Simulation summary

Sr₂Al₇ intermetallic (P3̄m1) by DFT-r2SCAN → resistivity times mean free path along worst axis 35.2 ×10⁻¹⁶ Ω m²
Ti₂MnPt₃ intermetallic (P4/mmm) by DFT-r2SCAN → resistivity times mean free path along worst axis 22.8 ×10⁻¹⁶ Ω m², spin polarisation of current 11 %
Y4RhIr2 (R-3m) by DFT-r2SCAN → resistivity times mean free path along worst axis 19.5 ×10⁻¹⁶ Ω m²
Sr2Rh2Al (Immm) by DFT-r2SCAN → resistivity times mean free path along worst axis 27.0 ×10⁻¹⁶ Ω m²
scandium ruthenium germanide ScRuGe (Pnma) by DFT-r2SCAN → resistivity times mean free path along worst axis 22.9 ×10⁻¹⁶ Ω m²
strontium nickel germanide SrNi₂Ge (P6₃/mmc) by DFT-r2SCAN → resistivity times mean free path along worst axis 88.1 ×10⁻¹⁶ Ω m²
terbium nickel boride TbNi₂B₂ (C2/c) by DFT-r2SCAN → resistivity times mean free path along worst axis 24.6 ×10⁻¹⁶ Ω m²
lanthanum nickel germanide La₃Ni₄Ge₄ (Immm) by DFT-r2SCAN → resistivity times mean free path along worst axis 27.1 ×10⁻¹⁶ Ω m²
magnesium cobalt tin boride Mg₂Co₅SnB₂ (P4/mbm) by DFT-r2SCAN → resistivity times mean free path along worst axis 53.9 ×10⁻¹⁶ Ω m², spin polarisation of current -13 %
Mg₄Pt₂In₅ intermetallic (P2/m) by DFT-r2SCAN → resistivity times mean free path along worst axis 18.8 ×10⁻¹⁶ Ω m²
Sc₃MnGa₃ intermetallic (C2/m) by DFT-r2SCAN → resistivity times mean free path along worst axis 62.6 ×10⁻¹⁶ Ω m², spin polarisation of current 40 %
BaRhPdSn₂ intermetallic (I4̄m2) by DFT-r2SCAN → resistivity times mean free path along worst axis 25.4 ×10⁻¹⁶ Ω m²